First-principles data

unsupported (101) nanosheet comprising 2 cationic layers of t-HfO2 (P42/nmc), 4 adsorbed H2O per face per 45 Å² surface unit cell, indices based on a 3.6 × 3.6 × 5.2 Å unit cell / LDA on r2SCAN+rVV10 geometries (remark: the same calculation in r2SCAN+rVV10 missed its lab check; it may have no barrier to the lower form; only metastable) / surface energy σ (mean of both faces, relative to the crystal and free H2O at 0 K): -0.68 J/m^2 / average adsorption energy E_ads per H2O molecule, referenced to the clean slab (negative if favourable): -1.463 eV
a free-standing (010) film of 6 cation layers cut from polar orthorhombic (Pca21) ZrO2, polar axis c, at +3% biaxial strain, bare / r2SCAN+rVV10 (remark: not checked against measurements; it may have no barrier to the lower form; only metastable) / surface energy σ (mean of both faces, relative to the equally strained crystal): 1.93 J/m^2 / E − E_bulk(monoclinic P21/c, unstrained): 673.1 meV per cation / energy relative to the most stable structure found for this film: 50 meV per cation / absolute vacuum-level difference between the two surfaces: 0.00 eV
a free-standing (-111) film of 2 cation layers cut from monoclinic (P21/c) Hf0.5Zr0.5O2, Hf and Zr in alternate planes, with 4 H2O taken up on each face per 44 Å² cell / r2SCAN on r2SCAN+rVV10 geometries (remark: the same calculation in r2SCAN+rVV10 missed its lab check) / surface energy σ (mean of both faces, relative to the crystal and free H2O at 0 K): -0.42 J/m^2 / average adsorption energy E_ads per H2O molecule, referenced to the clean slab (negative if favourable): -1.087 eV